Calculated properties

r2SCAN+rVV10//rev-vdW-DF2 run on surface reaction CH2(a) → CH(a) + H(a) on the Si termination of hexagonal MoSi2(10-11) (remark: not checked against measurements) finished: surface reaction energy ΔE, each adsorbate in its own cell = 0.08 eV